interstitial H near the a-HfO₂/a-In₂O₃ interface, 4.9 Å into the amorphous In2O3 from interface 1, bonded to 1 O at charge +1, bonded to 1 In at charge -1 by HSE06 hybrid DFT (remark: one site in one model; shallow levels aren't counted) → stable charge q between the valence and conduction band edges of a-In₂O₃ 1 e